First-principles data

GeSi$_{3}$ in P-4m2, As interstitial defect, ordered phase of the alloy by r2SCAN meta-GGA (remark: may be far off, from a poor partition) => Bader charge of the As atom in charge state +1 -0.90 e, Bader charge of the As atom in charge state 0 -1.01 e, Bader charge of the As atom in charge state -1 -1.12 e